{"formula": "LiNbO3-type ZnGeO₃", "case": "under biaxial strain of -2% in the (0001) plane", "xc": "PET-MAD-S 1.6 (machine-learned potential)", "strain-induced change in total energy [meV atom⁻¹]": 12.38, "average of the two in-plane principal stresses (tension taken as positive) [GPa]": -10.72}
{"formula": "β-tin-type InSb", "case": "under biaxial strain of -1% in the (001) plane", "xc": "PET-OMAD-S (machine-learned potential)", "strain-induced change in total energy [meV atom⁻¹]": 1.762, "average of the two in-plane principal stresses (tension taken as positive) [GPa]": -1.075}
{"formula": "orthorhombic W₂Nb₃", "sg": "Fmmm", "case": "under biaxial strain of -1% in the (001) plane", "xc": "MACE-MPA-0 (machine-learned potential)", "strain-induced change in total energy [meV atom⁻¹]": 3.799, "average of the two in-plane principal stresses (tension taken as positive) [GPa]": -3.628}
{"formula": "rhombohedral Nb₃Mo₃Co₇", "sg": "R3m", "case": "-1% strain applied along the [0001] axis", "xc": "MACE-MPA-0 (machine-learned potential)", "strain-induced change in total energy [meV atom⁻¹]": 1.124, "uniaxial stress σ (positive in tension) [GPa]": -2.729}
{"formula": "tetragonal GeSiO₄", "sg": "I-4", "case": "under biaxial strain of -1% in the (001) plane", "xc": "rSCAN", "remark": "doubtful: it includes the strain energy of another functional's geometry", "strain-induced change in total energy [meV atom⁻¹]": 0.607}
{"formula": "tetragonal GeSi₅N₈", "sg": "I-4", "case": "under biaxial strain of +0.8% in the (001) plane", "xc": "PET-OMat-S+D3(BJ) (machine-learned potential)", "strain-induced change in total energy [meV atom⁻¹]": 1.399, "average of the two in-plane principal stresses (tension taken as positive) [GPa]": 2.836}
{"formula": "cubic AsTe", "sg": "Fm-3m", "case": "under biaxial strain of -0.5% in the (001) plane", "xc": "SevenNet-l3i5 (machine-learned potential)", "strain-induced change in total energy [meV atom⁻¹]": 0.694, "average of the two in-plane principal stresses (tension taken as positive) [GPa]": -0.848}
{"formula": "Ir7Pt", "sg": "Cmmm", "case": "-1.2% biaxial strain in the (010) plane", "xc": "GFN1-xTB (tight binding)", "strain-induced change in total energy [meV atom⁻¹]": 3.987, "average of the two in-plane principal stresses (tension taken as positive) [GPa]": -4.000}
{"formula": "hexagonal TaSiC₂", "sg": "P6₃mc", "case": "+4.5% strain along the [1-100] axis, no transverse cell relaxation", "xc": "MACE-MPA-0 (machine-learned potential)", "strain-induced change in total energy [meV atom⁻¹]": 19.84, "uniaxial stress σ (positive in tension) [GPa]": 11.14}
{"formula": "rhombohedral YAlO₃", "sg": "R-3", "case": "ε_biax = +1.5% in the (0001) plane, all other strains zero", "xc": "GGA-PBEsol", "strain-induced change in total energy [meV atom⁻¹]": 6.608, "average of the two in-plane principal stresses (tension taken as positive) [GPa]": 6.513}
{"formula": "trigonal MgZnO₂", "sg": "P3m1", "case": "under biaxial strain of +2.4% in the (0001) plane", "xc": "GGA-PBE", "strain-induced change in total energy [meV atom⁻¹]": 8.106, "average of the two in-plane principal stresses (tension taken as positive) [GPa]": 4.253}
{"formula": "monoclinic HfTiV₂N₄", "sg": "P2/m", "case": "under biaxial strain of +3% in the (001) plane", "xc": "GFN1-xTB (tight binding)", "remark": "doubtful: it relaxed to a cell whose proportions differ from the given one's by over 8%", "strain-induced change in total energy [meV atom⁻¹]": 15.04, "average of the two in-plane principal stresses (tension taken as positive) [GPa]": 8.974}
{"formula": "perite PbBiO₂Cl", "case": "+2.25% shear deformation between [010] and [001]", "xc": "GGA-PBE", "strain-induced change in total energy [meV atom⁻¹]": 0.313, "shearing stress [GPa]": 0.225}
{"formula": "orthorhombic Ba₂SrTi₃O₉", "sg": "Cmmm", "case": "under biaxial strain of -2% in the (001) plane", "xc": "SevenNet-l3i5 (machine-learned potential)", "strain-induced change in total energy [meV atom⁻¹]": 10.44, "average of the two in-plane principal stresses (tension taken as positive) [GPa]": -6.744}
{"formula": "rhombohedral LaLuAl₂O₆", "sg": "R32", "case": "under biaxial strain of -2.4% in the (0001) plane", "xc": "PET-MAD-S 1.6 (machine-learned potential)", "strain-induced change in total energy [meV atom⁻¹]": 18.49, "average of the two in-plane principal stresses (tension taken as positive) [GPa]": -12.29}
{"formula": "trigonal WTi₃Se₅TeS₂", "sg": "P3m1", "case": "+4.5% shear deformation between [1-100] and [0001]", "xc": "rVV10", "remark": "doubtful: the cell may not be fully relaxed", "strain-induced change in total energy [meV atom⁻¹]": 0.654, "shearing stress [GPa]": 0.145}